Relaxed structures from a DFT study of these cases:
- an O vacancy with added N near the interface of amorphous SiO2 on β-Ga2O3(-201)
- an O vacancy near the interface of amorphous SiO2 on β-Ga2O3(-201)

They can include metastable forms and reference structures, such as a clean host or a free molecule. Learned potentials proposed many of the starting structures, and made any amorphous part.

A periodic cell (Ga60NO155Si33, charge +3), relaxed in r2SCAN:
249
Lattice="10.5862 0 0 0.3246 10.5813 0 0 0 27.0751" pbc="T T T"
Ga 8.008 0.608 0.346
Ga 4.11 6.84 0.281
Ga 10.282 2.904 0.607
Ga 1.769 4.782 0.668
O 9.791 1.125 0.838
O 3.518 5.188 0.878
O 5.83 7.188 0.9
O 8.068 9.415 0.906
O 8.975 6.532 1.042
O 1.433 3.055 1.136
O 2.077 0.344 1.213
Ga 6.391 8.854 1.275
O 10.772 8.887 1.269
O 6.975 1.646 1.425
O 3.063 8.011 1.39
O 4.131 2.403 1.48
O 6.309 4.499 1.469
O 5.158 10.129 1.519
O 9.11 3.852 1.606
O 0.868 5.974 1.727
Ga 4.568 4.114 2.208
Ga 0.169 0.104 2.254
Ga 5.337 1.232 2.314
Ga 7.461 3.255 2.286
Ga 6.599 6.132 2.323
Ga 9.048 8.486 2.273
Ga 2.489 2.117 2.395
Ga 1.495 7.573 2.402
Ga 3.538 9.63 2.382
Ga 9.713 5.478 2.513
O 7.208 8.025 2.982
O 0.805 1.538 3.327
O 1.726 9.338 3.327
O 9.547 10.078 3.277
O 3.001 3.692 3.428
O 7.978 5.35 3.449
O 5.107 5.704 3.418
O 10.054 7.312 3.424
O 3.5 0.763 3.456
O 5.8 2.893 3.455
O 6.354 0.148 3.675
O 8.518 2.326 3.703
O 4.523 8.596 3.719
O 10.707 4.437 3.787
O 2.314 6.601 3.831
Ga 8.042 0.631 4.141
Ga 10.238 2.716 4.152
Ga 1.856 4.862 4.191
Ga 4.056 6.91 4.244
Ga 6.204 9.072 4.237
Ga 5.627 3.097 5.242
Ga 1.587 9.441 5.195
Ga 3.456 0.954 5.277
Ga 7.804 5.253 5.268
Ga 9.985 7.34 5.271
O 5.106 1.453 5.938
O 7.288 3.608 5.913
O 1.049 7.826 5.924
O 3.228 9.889 5.913
O 0.1 0.045 6.029
O 9.463 5.703 5.952
O 7.907 0.735 6.053
O 2.31 2.147 6.112
O 10.119 2.845 6.064
O 4.489 4.268 6.099
O 1.717 4.958 6.089
O 6.635 6.444 6.058
O 3.893 7.068 6.126
O 8.796 8.522 6.055
O 6.062 9.196 6.096
Ga 0.723 1.586 7.028
Ga 8.338 2.488 7.021
Ga 9.443 10.065 7.018
Ga 6.152 0.381 7.105
Ga 2.931 3.7 7.067
Ga 10.548 4.578 7.057
Ga 5.105 5.811 7.067
Ga 2.125 6.696 7.072
Ga 7.257 7.95 7.094
Ga 4.288 8.823 7.094
O 9.52 1.24 8.043
O 1.149 3.371 8.121
O 3.331 5.431 8.101
O 5.511 7.605 8.118
O 7.669 9.717 8.109
O 6.844 1.899 8.228
O 9.002 3.947 8.228
O 0.581 6.095 8.157
O 2.76 8.218 8.188
O 4.908 10.365 8.178
O 1.672 0.557 8.383
O 3.93 2.666 8.441
O 6.11 4.793 8.376
O 8.258 6.888 8.397
O 10.441 9.022 8.368
Ga 9.987 7.304 8.824
Ga 1.572 9.426 8.846
Ga 3.383 0.981 8.881
Ga 5.641 3.104 8.944
Ga 7.819 5.177 8.901
Ga 9.252 1.475 9.822
Ga 0.935 3.592 9.933
Ga 3.213 5.497 9.915
Ga 5.363 7.765 9.932
Ga 7.527 9.912 9.941
O 0.313 1.959 10.495
O 4.802 6.13 10.547
O 9.216 10.378 10.498
O 2.641 3.895 10.626
O 7.014 8.263 10.574
O 2.024 6.719 10.656
O 9.873 7.412 10.719
O 6.074 0.51 10.801
O 3.066 0.984 10.796
O 5.61 3.38 10.82
O 7.672 5.296 10.813
O 4.273 8.982 10.826
O 1.516 9.492 10.818
O 10.363 4.673 10.921
O 8.286 2.377 11.248
Ga 2.758 8.162 11.543
Ga 1.368 0.969 11.647
Ga 8.074 7.145 11.637
Ga 10.323 9.224 11.603
Ga 4.488 0.073 11.683
Ga 0.538 6.2 11.714
Ga 5.776 5.055 11.789
Ga 6.439 2.049 11.983
Ga 8.792 4.22 11.973
Ga 3.543 3.04 12.116
O 10.502 0.269 12.624
O 8.846 8.717 12.622
O 4.736 1.726 12.691
O 6.444 6.58 12.671
Ga 9.131 1.461 12.808
O 0.798 7.836 12.824
O 1.945 2.334 12.89
O 4.234 4.625 12.895
O 1.511 5.186 13.012
O 8.98 5.981 12.974
O 3.617 7.484 13.044
O 6.949 3.678 13.187
O 9.706 3.143 13.285
O 7.548 0.693 13.354
N 5.199 9.664 13.479
Ga 0.852 3.59 13.727
Ga 3.119 5.858 13.769
Ga 5.482 7.695 13.753
Ga 8.225 9.598 14.074
Si 8.397 6.56 14.45
Si 0.581 7.833 14.451
O 5.198 10.285 14.504
O 7.43 7.951 14.581
Si 6.924 3.83 14.858
O 0.807 9.368 14.876
O 9.78 7.215 15.046
O 1.689 6.83 15.082
O 7.709 5.26 15.154
O 4.802 7.137 15.331
O 0.676 4.201 15.431
O 7.61 2.483 15.492
O 5.433 3.882 15.518
O 8.994 0.082 15.571
O 3.104 5.101 15.703
Si 1.473 5.456 16.008
Si 0.36 10.337 16.096
O 0.896 1.122 16.227
O 3.094 2.689 16.314
Si 7.939 1.176 16.387
Si 4.094 3.957 16.425
Si 4.764 7.894 16.749
O 3.764 9.195 16.805
O 6.682 0.286 16.864
O 6.272 8.394 17.129
Si 1.962 1.937 17.22
O 0.885 5.934 17.387
O 0.433 9.418 17.39
O 8.858 1.572 17.629
O 4.154 6.938 17.905
O 4.367 4.376 17.96
Si 6.61 9.712 18.008
O 2.839 0.911 18.06
O 8.103 4.013 18.118
Si 3.66 9.988 18.242
O 1.22 2.919 18.263
O 9.028 6.349 18.618
O 6.386 5.94 18.687
Si 8.421 2.594 18.822
Si 4.787 5.744 18.793
Si 10.64 6.206 18.768
O 5.205 10.044 18.783
Si 0.873 9.121 18.946
Si 7.828 5.335 19.035
O 7.866 9.475 18.998
O 2.464 9.336 19.128
O 0.605 7.59 19.333
O 7.036 2.079 19.483
Si 0.558 3.362 19.704
O 0.398 4.968 19.715
O 9.684 2.666 19.809
O 10.42 10.06 19.758
O 4.249 5.828 20.303
Si 8.893 9.731 20.258
O 7.832 4.877 20.576
Si 6.861 1.497 21.01
O 1.388 2.996 21.006
O 8.006 0.379 21.107
O 5.396 0.85 21.188
O 9.04 8.494 21.284
O 3.239 10.256 21.688
Si 4.336 5.545 21.929
O 7.258 2.681 22.022
Si 7.242 4.299 21.986
Si 4.076 0.774 22.129
O 5.683 4.681 22.133
O 3.497 2.262 22.186
Si 2.288 3.298 22.322
O 2.967 4.763 22.314
O 0.831 8.764 22.497
Si 9.775 8.614 22.743
Si 2.113 9.743 22.804
O 4.47 6.837 22.901
O 8.223 4.881 23.118
O 1.145 0.546 23.307
O 9.23 9.962 23.48
O 4.55 0.436 23.633
O 9.281 7.301 23.551
O 1.395 3.071 23.678
O 3.026 9.152 23.997
Si 8.228 6.174 24.096
O 6.691 6.591 24.231
Si 0.866 1.702 24.374
Si 5.181 7.134 24.365
Si 4.371 9.854 24.617
O 9.872 1.583 24.717
O 5.481 8.71 24.672
Si 8.953 0.218 24.861
O 7.637 0.695 25.644
O 8.693 5.757 25.576
O 4.246 6.612 25.568
O 1.61 1.432 25.812
O 9.906 9.7 25.905
O 4.052 10.48 26.084
O 10.8 7.223 26.299
O 1.791 9.367 26.335
Si 2.236 0.175 26.641
O 10.71 4.638 26.709
Si 9.76 6.033 26.727
Si 0.354 8.776 26.677

A periodic cell (Ga60NO155Si33, charge +1), relaxed in r2SCAN:
249
Lattice="10.5862 0 0 0.3246 10.5813 0 0 0 27.0751" pbc="T T T"
Ga 4.102 6.842 0.295
Ga 8.001 0.603 0.365
Ga 10.273 2.9 0.626
Ga 1.765 4.775 0.683
O 9.787 1.119 0.842
O 3.517 5.178 0.863
O 5.825 7.184 0.903
O 8.058 9.406 0.902
O 8.974 6.542 1.047
O 1.429 3.044 1.133
O 2.073 0.339 1.22
Ga 6.384 8.849 1.309
O 10.77 8.889 1.267
O 6.954 1.647 1.417
O 3.048 8.009 1.389
O 4.122 2.39 1.483
O 6.298 4.487 1.465
O 5.144 10.122 1.522
O 9.085 3.863 1.58
O 0.85 5.983 1.702
Ga 4.562 4.101 2.218
Ga 0.163 0.091 2.269
Ga 5.327 1.223 2.333
Ga 7.452 3.247 2.297
Ga 6.589 6.119 2.327
Ga 9.044 8.47 2.271
Ga 2.481 2.105 2.408
Ga 1.488 7.56 2.422
Ga 3.533 9.619 2.407
Ga 9.705 5.471 2.525
O 7.207 8.01 2.98
O 0.801 1.528 3.325
O 1.72 9.325 3.333
O 9.54 10.063 3.269
O 2.992 3.684 3.42
O 7.966 5.331 3.443
O 5.094 5.689 3.408
O 10.053 7.299 3.42
O 3.496 0.751 3.466
O 5.791 2.88 3.458
O 6.364 0.117 3.65
O 8.532 2.297 3.667
O 10.719 4.402 3.747
O 4.537 8.562 3.699
O 2.322 6.563 3.809
Ga 8.041 0.615 4.156
Ga 10.236 2.697 4.18
Ga 1.852 4.837 4.223
Ga 4.053 6.888 4.266
Ga 6.206 9.054 4.256
Ga 1.567 9.428 5.217
Ga 3.438 0.936 5.302
Ga 5.61 3.083 5.257
Ga 7.784 5.244 5.275
Ga 9.964 7.331 5.28
O 5.106 1.421 5.906
O 7.289 3.58 5.869
O 9.465 5.672 5.902
O 1.044 7.794 5.89
O 3.227 9.853 5.884
O 0.087 0.038 6.03
O 7.906 0.724 6.042
O 6.604 6.434 6.03
O 8.768 8.52 6.021
O 2.286 2.135 6.106
O 10.113 2.826 6.064
O 4.461 4.249 6.098
O 1.695 4.932 6.096
O 3.867 7.041 6.126
O 6.045 9.177 6.093
Ga 8.322 2.479 7.032
Ga 9.422 10.051 7.035
Ga 6.131 0.369 7.12
Ga 0.716 1.568 7.071
Ga 2.915 3.668 7.107
Ga 10.521 4.567 7.077
Ga 5.083 5.793 7.089
Ga 2.096 6.676 7.09
Ga 7.236 7.937 7.101
Ga 4.261 8.802 7.115
O 9.514 1.232 8.049
O 1.126 3.349 8.133
O 3.292 5.399 8.107
O 0.543 6.094 8.137
O 5.481 7.566 8.102
O 7.661 9.704 8.09
O 4.887 10.344 8.144
O 6.819 1.896 8.174
O 8.975 3.953 8.183
O 2.719 8.202 8.167
O 6.109 4.746 8.338
O 8.263 6.849 8.327
O 10.438 8.99 8.328
O 1.699 0.519 8.384
O 3.926 2.608 8.443
Ga 7.798 5.167 8.914
Ga 9.959 7.297 8.86
Ga 1.547 9.409 8.887
Ga 3.402 0.926 8.979
Ga 5.63 3.072 8.969
Ga 9.261 1.448 9.849
Ga 3.15 5.464 9.939
Ga 5.322 7.71 9.942
Ga 7.492 9.897 9.948
Ga 0.922 3.552 9.969
O 0.352 1.891 10.478
O 4.77 6.051 10.488
O 7.002 8.205 10.457
O 9.207 10.338 10.454
O 2.634 3.835 10.622
O 6.009 0.536 10.674
O 1.955 6.692 10.651
O 9.826 7.409 10.725
O 4.213 8.947 10.737
O 5.616 3.339 10.82
O 7.656 5.291 10.784
O 1.466 9.46 10.825
O 3.091 0.918 10.864
O 10.339 4.658 10.89
O 8.323 2.418 11.174
Ga 2.733 8.142 11.518
Ga 1.377 0.901 11.667
Ga 0.451 6.202 11.736
Ga 7.965 7.149 11.684
Ga 10.227 9.203 11.676
Ga 5.731 4.999 11.792
Ga 4.892 10.558 11.807
Ga 6.469 1.986 11.987
Ga 8.755 4.209 11.955
Ga 3.538 2.951 12.126
O 10.497 0.238 12.631
O 6.326 6.553 12.581
O 8.658 8.748 12.577
O 4.755 1.696 12.708
Ga 9.166 1.457 12.842
O 0.686 7.85 12.843
O 1.921 2.299 12.902
O 4.181 4.562 12.882
O 8.965 5.971 12.949
O 1.449 5.163 12.995
O 3.534 7.41 12.998
O 7.532 0.822 13.149
O 6.952 3.705 13.155
N 5.572 9.489 13.202
O 9.703 3.147 13.28
Ga 0.84 3.568 13.733
Ga 3.066 5.81 13.723
Ga 5.385 7.707 13.715
Ga 7.481 9.61 13.732
Si 8.4 6.531 14.464
O 7.361 7.765 14.527
Si 0.538 7.856 14.481
O 5.886 10.105 14.556
Si 6.954 3.82 14.832
O 0.856 9.366 14.922
O 1.663 6.821 15.055
O 9.777 7.177 15.077
O 7.807 5.178 15.164
O 4.732 7.189 15.33
O 0.703 4.178 15.445
O 7.602 2.473 15.472
O 5.462 3.938 15.494
O 9.168 0.299 15.593
O 3.108 5.119 15.691
Si 1.474 5.464 15.989
Si 0.418 10.405 16.092
O 1.059 1.125 16.27
Si 8.036 1.207 16.385
O 3.179 2.737 16.386
Si 4.146 4.027 16.419
Si 4.785 7.991 16.709
O 3.804 9.304 16.823
O 6.803 0.329 16.946
O 6.306 8.428 17.122
Si 2.056 1.967 17.274
O 0.898 5.939 17.381
O 0.461 9.497 17.413
O 8.887 1.699 17.658
O 4.443 4.489 17.944
O 4.185 7.054 17.916
Si 6.675 9.732 17.999
O 2.944 1 18.182
O 8.062 4.107 18.151
O 1.256 2.941 18.3
Si 3.733 10.053 18.273
O 9.079 6.403 18.676
Si 8.415 2.687 18.832
Si 4.817 5.859 18.785
O 6.417 6.079 18.772
Si 10.694 6.25 18.77
O 5.281 10.065 18.814
Si 0.927 9.176 18.938
O 7.913 9.454 19.022
Si 7.846 5.427 19.073
O 2.515 9.401 19.145
O 0.678 7.634 19.317
O 7.044 2.155 19.519
Si 0.577 3.414 19.712
O 0.474 5.026 19.735
O 9.677 2.782 19.832
O 10.473 10.079 19.803
O 4.255 5.884 20.303
Si 8.933 9.755 20.256
O 7.856 4.944 20.615
Si 6.894 1.532 21.021
O 1.375 3.026 21.037
O 8.04 0.413 21.099
O 5.433 0.877 21.231
O 9.061 8.524 21.304
O 3.267 10.28 21.709
Si 4.349 5.579 21.914
Si 7.256 4.331 21.997
Si 4.099 0.805 22.143
O 7.281 2.712 22.05
O 5.693 4.709 22.137
O 3.51 2.289 22.185
Si 2.3 3.327 22.326
O 2.984 4.79 22.316
O 0.849 8.782 22.527
Si 9.789 8.642 22.756
Si 2.129 9.769 22.811
O 4.482 6.861 22.905
O 8.226 4.903 23.148
O 1.156 0.573 23.305
O 9.247 9.995 23.49
O 9.286 7.333 23.572
O 4.546 0.481 23.662
O 1.427 3.094 23.701
O 3.036 9.179 24.009
Si 8.236 6.201 24.115
O 6.698 6.615 24.253
Si 0.891 1.721 24.385
Si 5.187 7.16 24.369
Si 4.381 9.879 24.628
O 9.898 1.603 24.738
O 5.494 8.738 24.658
Si 8.973 0.239 24.877
O 8.7 5.777 25.592
O 4.249 6.649 25.573
O 7.655 0.715 25.655
O 1.639 1.434 25.815
O 9.914 9.705 25.907
O 4.065 10.479 26.104
O 10.806 7.229 26.298
O 1.796 9.373 26.332
Si 2.246 0.174 26.655
O 10.712 4.638 26.707
Si 9.772 6.038 26.744
Si 0.361 8.78 26.683

A periodic cell (Ga60NO155Si33, charge +4, net moment 1 μB), relaxed in r2SCAN:
249
Lattice="10.5862 0 0 0.3246 10.5813 0 0 0 27.0751" pbc="T T T"
Ga 8.01 0.604 0.331
Ga 4.12 6.821 0.275
Ga 10.287 2.907 0.591
Ga 1.774 4.783 0.662
O 9.787 1.132 0.833
O 3.519 5.186 0.904
O 5.833 7.183 0.9
O 8.074 9.414 0.9
O 8.988 6.544 1.046
O 1.429 3.065 1.149
O 2.074 0.355 1.205
Ga 6.395 8.852 1.245
O 10.782 8.891 1.263
O 6.982 1.643 1.419
O 3.07 8.008 1.376
O 4.133 2.406 1.472
O 6.315 4.505 1.471
O 5.162 10.127 1.497
O 9.121 3.852 1.611
O 0.879 5.968 1.736
Ga 0.17 0.108 2.24
Ga 4.575 4.111 2.208
Ga 5.339 1.231 2.29
Ga 7.465 3.254 2.269
Ga 6.603 6.138 2.326
Ga 9.052 8.483 2.26
Ga 2.491 2.117 2.384
Ga 1.501 7.579 2.386
Ga 3.541 9.629 2.354
Ga 9.719 5.482 2.507
O 7.211 8.029 2.978
O 0.807 1.536 3.327
O 1.734 9.342 3.315
O 9.548 10.08 3.266
O 3.503 0.76 3.437
O 5.8 2.893 3.445
O 3.008 3.684 3.439
O 5.119 5.705 3.431
O 10.064 7.319 3.421
O 7.987 5.365 3.452
O 6.343 0.159 3.674
O 8.507 2.337 3.705
O 4.518 8.609 3.717
O 10.702 4.452 3.799
O 2.316 6.617 3.834
Ga 8.039 0.634 4.114
Ga 10.234 2.725 4.119
Ga 1.859 4.873 4.16
Ga 4.061 6.918 4.233
Ga 6.204 9.077 4.218
Ga 3.466 0.955 5.247
Ga 5.628 3.107 5.225
Ga 1.598 9.444 5.175
Ga 7.81 5.261 5.263
Ga 9.998 7.342 5.26
O 5.102 1.466 5.942
O 7.281 3.623 5.92
O 1.054 7.841 5.936
O 3.228 9.904 5.92
O 0.095 0.045 5.998
O 7.903 0.736 6.038
O 10.116 2.854 6.044
O 9.463 5.717 5.969
O 2.328 2.136 6.12
O 4.499 4.289 6.083
O 1.722 4.973 6.074
O 6.648 6.442 6.086
O 3.908 7.086 6.125
O 8.808 8.516 6.058
O 6.066 9.2 6.091
Ga 0.706 1.59 6.978
Ga 8.338 2.49 6.995
Ga 2.933 3.727 7.024
Ga 10.559 4.582 7.037
Ga 9.453 10.066 6.991
Ga 6.163 0.385 7.08
Ga 5.11 5.815 7.064
Ga 2.138 6.71 7.058
Ga 7.267 7.955 7.09
Ga 4.3 8.828 7.081
O 9.512 1.239 8.017
O 1.154 3.375 8.092
O 3.343 5.459 8.088
O 5.519 7.63 8.143
O 7.681 9.714 8.092
O 6.85 1.904 8.222
O 9.009 3.94 8.232
O 0.604 6.093 8.168
O 2.783 8.228 8.205
O 4.904 10.383 8.184
O 1.624 0.562 8.348
O 3.933 2.72 8.403
O 6.102 4.802 8.409
O 8.261 6.897 8.423
O 10.445 9.029 8.378
Ga 3.337 1.04 8.709
Ga 10.002 7.304 8.807
Ga 1.58 9.427 8.836
Ga 5.645 3.1 8.937
Ga 7.826 5.175 8.882
Ga 9.246 1.502 9.787
Ga 0.943 3.611 9.894
Ga 3.223 5.535 9.896
Ga 7.591 9.892 9.911
Ga 5.389 7.77 9.954
O 0.298 1.991 10.482
O 9.252 10.398 10.499
O 2.636 3.937 10.601
O 4.806 6.15 10.576
O 7.036 8.276 10.6
O 6.149 0.525 10.734
O 3.046 1.081 10.653
O 2.069 6.764 10.687
O 9.901 7.429 10.72
O 5.545 3.332 10.85
O 7.661 5.283 10.814
O 1.569 9.532 10.837
O 10.374 4.7 10.888
O 4.338 8.989 10.98
O 8.282 2.389 11.231
Ga 4.481 0.161 11.376
Ga 1.368 0.974 11.591
Ga 8.106 7.142 11.623
Ga 2.765 8.178 11.645
Ga 10.352 9.242 11.598
Ga 0.566 6.209 11.691
Ga 5.783 5.032 11.783
Ga 8.826 4.218 11.93
Ga 6.464 2.01 12.017
Ga 3.577 3.01 12.023
O 10.519 0.282 12.621
O 4.718 1.568 12.637
O 8.892 8.715 12.637
O 6.454 6.561 12.68
Ga 9.147 1.469 12.773
O 1.978 2.322 12.836
O 0.86 7.853 12.824
O 4.24 4.575 12.889
O 1.513 5.182 12.992
O 8.991 5.981 12.957
O 3.684 7.464 13.125
O 6.919 3.637 13.194
O 7.551 0.7 13.325
O 9.721 3.149 13.254
Ga 0.878 3.566 13.695
Ga 3.115 5.801 13.764
Ga 5.52 7.557 13.867
N 4.953 9.769 13.901
Ga 8.272 9.615 14.071
Si 8.396 6.554 14.424
Si 0.587 7.836 14.452
O 7.401 7.962 14.547
O 4.833 10.385 14.848
Si 6.918 3.814 14.862
O 0.815 9.368 14.883
O 9.757 7.25 15.019
O 7.698 5.259 15.127
O 1.667 6.808 15.081
O 0.685 4.174 15.399
O 4.814 7.082 15.432
O 7.605 2.47 15.498
O 5.43 3.877 15.525
O 8.984 0.068 15.561
O 3.097 5.09 15.698
Si 1.457 5.432 16.005
Si 0.36 10.335 16.104
O 0.894 1.122 16.214
O 3.097 2.674 16.291
Si 7.938 1.167 16.401
Si 4.088 3.947 16.43
Si 4.763 7.852 16.845
O 6.675 0.271 16.863
O 3.75 9.146 16.853
Si 1.964 1.932 17.21
O 6.271 8.386 17.156
O 0.849 5.902 17.375
O 0.431 9.425 17.399
O 8.876 1.55 17.627
O 2.849 0.898 18.03
O 4.347 4.352 17.967
O 4.145 6.914 17.995
Si 6.61 9.709 18.034
O 8.147 3.993 18.138
O 1.236 2.919 18.253
Si 3.65 9.981 18.277
O 9.022 6.339 18.647
O 6.386 5.885 18.677
Si 8.459 2.571 18.838
Si 4.792 5.691 18.839
Si 10.634 6.189 18.777
O 5.2 10.038 18.797
Si 0.858 9.119 18.962
O 7.867 9.464 19.007
Si 7.835 5.307 19.057
O 2.447 9.353 19.159
O 0.615 7.578 19.315
O 7.072 2.054 19.485
Si 0.592 3.35 19.712
O 0.409 4.953 19.72
O 9.727 2.632 19.819
O 10.402 10.051 19.771
O 4.273 5.763 20.348
Si 8.88 9.709 20.283
O 7.814 4.856 20.597
Si 6.854 1.489 21.016
O 1.459 2.983 20.988
O 7.962 0.336 21.136
O 5.358 0.906 21.149
O 9.048 8.461 21.288
O 3.229 10.275 21.692
O 7.274 2.66 22.031
Si 7.246 4.277 22.019
Si 4.346 5.517 21.983
Si 4.084 0.768 22.146
O 5.688 4.647 22.198
O 3.49 2.241 22.322
Si 2.285 3.289 22.357
O 2.968 4.752 22.361
O 0.84 8.76 22.494
Si 9.788 8.589 22.748
Si 2.116 9.743 22.813
O 4.484 6.828 22.925
O 8.236 4.86 23.139
O 1.142 0.533 23.342
O 9.222 9.93 23.478
O 4.644 0.339 23.594
O 9.314 7.271 23.555
O 1.327 3.079 23.668
O 3.044 9.143 23.99
Si 8.242 6.164 24.102
O 6.713 6.61 24.221
Si 0.821 1.707 24.375
Si 5.191 7.106 24.397
Si 4.382 9.841 24.627
O 9.825 1.576 24.694
O 5.45 8.67 24.797
Si 8.93 0.199 24.85
O 7.61 0.664 25.636
O 8.691 5.759 25.591
O 4.262 6.521 25.576
O 1.546 1.467 25.832
O 9.904 9.703 25.906
O 4.029 10.557 26.046
O 0.228 7.226 26.299
O 1.796 9.386 26.323
Si 2.217 0.209 26.625
O 10.717 4.644 26.708
Si 9.769 6.041 26.727
Si 0.363 8.783 26.667
